First-principles data

We ran HSE06 on lanthanum at the hafnium position paired with yttrium at the hafnium position in orthorhombic HfO$_2$ in Pca2$_1$, orthorhombic and found that its binding energy (positive if they attract) (Fermi level at mid-gap) is -0.12 eV, its binding energy (positive if they attract) (Fermi level at the conduction band's bottom) is -0.12 eV and its binding energy (positive if they attract) (between neutral defects) is 0.74 eV.

We ran HSE06 on phosphorus at the carbon position paired with a silicon-site vacancy in 4H-SiC (remark: P_C–v_Si(0) can rearrange into a lower defect; P_C–v_Si can rearrange into a lower defect; v_Si can rearrange into a lower defect) and found that its binding energy (positive if they attract) (Fermi level at the valence band's top) is 1.36 eV, its binding energy (positive if they attract) (Fermi level at mid-gap) is 2.66 eV and its binding energy (positive if they attract) (between neutral defects) is 4.50 eV.